the gas-phase oxidative addition MoBr4 + NH3 → MoH(NH2)Br4; transition-state theory with Eckart tunneling on CCSD(T)//ωB97X-D3(BJ) (remark: the same calculation in ωB97M-V missed its lab check on rates; needs a change of spin, so may be far slower; may be far slower at low pressure; its basis overbinds saddles with such heavy atoms, so the barrier is probably too low); log10 of the high-pressure rate constant k∞ (cm³ molecule⁻¹ s⁻¹) on the singlet potential energy surface at T = 100 °C: -33.6; log10 of the high-pressure rate constant k∞ (cm³ molecule⁻¹ s⁻¹) on the singlet potential energy surface at T = 200 °C: -29.3; log10 of the high-pressure rate constant k∞ (cm³ molecule⁻¹ s⁻¹) on the singlet potential energy surface at T = 300 °C: -26.5; log10 of the high-pressure rate constant k∞ (cm³ molecule⁻¹ s⁻¹) on the singlet potential energy surface at T = 400 °C: -24.4
amorphous multicomponent oxide with In, Ga and Zn cations in a mole ratio of 2:1:2, O atom (bonded to 2 In and 1 Zn at 1.97 to 2.13 Å), defect-free, quenched sample 3; LAK on r²SCAN geometries (remark: such values missed their lab check; a learned potential made the glass); ¹⁷O quadrupole coupling C_Q (eQV_zz/h): 3.85 MHz
WCl6 adsorbed on the bare (0001) facet of Ru, coverage 0.99 per nm², intact; r²SCAN+rVV10 (remark: at best metastable, as a reacted form is lower in r2SCAN+rVV10); Q_Bader(adsorbate), net: -1.12 e; ΔΦ: 0.44 eV; magnitude of the net Hirshfeld spin moment on the adsorbate: 1.13 μ_B
gas-phase reaction Rh(CO)3(NO) → Rh(CO)3 + NO; a collision-limit estimate on r²SCAN-D4//PBE0-D3(BJ) (remark: not checked against measurements); log10 k∞ (s⁻¹), upper bound, 200 °C: -1.9; log10 k∞ (s⁻¹), upper bound, 300 °C: 1.8; log10 k∞ (s⁻¹), upper bound, 400 °C: 4.3